{"formula": "CrSn2V3(PO4)6", "sg": "P1", "xc": "r2SCAN+U", "modulus of the Cr atomic spin moment with SO coupling [μ_B]": 2.39, "total spin magnetic moment with spin-orbit coupling [μB per formula unit]": 7.00}